Ca2Ga2O2Se3 (P-3m1, #164)
functional: r²SCAN+rVV10
remark: may be too low, without LO-TO splitting
maximum phonon frequency: 759 1/cm

Mg2ZnWO6 (R3)
functional: r²SCAN
formation energy from the elements: -2.5 eV atom⁻¹

SrScIrO6 (strontium scandium iridium oxide) (P312, #149), at 300 kelvin
functional: r²SCAN
wavenumber below which vibrational modes carry 50% of the heat current: 53 1/cm
wavenumber below which vibrational modes carry 90% of the heat current: 155 1/cm

FeGe(BO3)2 (P-1, #2), at 600 kelvin
functional: r²SCAN+U
lattice contribution to the thermal conductivity: 7.5 W/m-K
lattice thermal conductivity κ_pure of isotopically pure material: 7.6 W/m-K
κ_lat (grain size 100 nm): 5.9 W/m-K
lattice contribution to the thermal diffusivity: 1.9 mm²/s
ρc_v: 3.88 MJ/(m³ K)
heat-capacity-weighted anharmonic linewidth-to-frequency ratio in percent: 2.0

Ba2GeSe4 (P21/m, #11), at 300 kelvin
functional: r²SCAN+rVV10
wavenumber below which vibrational modes carry 50% of the heat current: 25 1/cm
wavenumber below which vibrational modes carry 90% of the heat current: 106 1/cm

IrTa(PO4)3 (P1, #1)
functional: r²SCAN and HSE06
electronic part of the relative permittivity (εel): 3.39
lattice contribution to the static dielectric constant: 6.41
refractive index n: 1.84
refractive index anisotropy (Δn): 0.047
reflectance in the transparent region below the gap: 0.087
electronic polarizability αe: 24.1 Å³ per formula unit

Hf-Ru-Pt-Zn compound HfRuPtZn (F-43m, #216)
functional: r²SCAN
TCR at 300 K: 0.36 % per K
resistivity ρ at T = 77 K: 1.7 μΩ·cm
resistivity of a 8 nm nanowire along the most favorable of the three axes at 300 K: 85 μΩ·cm
current-weighted carrier mean free path ℓ (300 K): 59 nm
Drude lifetime τD at T = 300 K: 79 fs
κe (Wiedemann–Franz, 300 K): 77 W/m-K

Ba4O3 (P-43m)
functional: r²SCAN+rVV10 and r²SCAN
average LO phonon energy: 35 meV